First-principles data

## W at the Cu Σ3 (112)[1-10] symmetric tilt GB (fcc), one segregated atom for every 0.63 nm² of boundary
r²SCAN results
remark: not checked against measurements
segregation energy to the free surface, referenced to a substitutional solute in bulk Cu, most favourable site on either fracture surface (negative favours segregation): -0.08 eV